DFT results

Q: What does r2SCAN ΔSCF on r2SCAN+rVV10 geometries give for a surface Hf atom (bonded to 6 O, and to S of the adsorbate; 1.8 Å below the adsorbate-free surface's top heavy atom) beside intact adsorbed HexSH on hydroxylated monoclinic HfO2(-111), with 2.3 terminal OH and 2.3 bridging OH per nm² (coverage 0.76 per nm²) (remark: its lab check passed, but had no case like this; less sure for a transition metal in a compound)?
A: The XPS chemical shift of Hf 4f7/2 from the substrate component is 0.07 eV, the initial-state part of BE(Hf 4f7/2) − BE(substrate Hf 4f7/2) is 0.09 eV and the Hf 4f7/2 core-level shift from the substrate line (final-state part only) is -0.02 eV.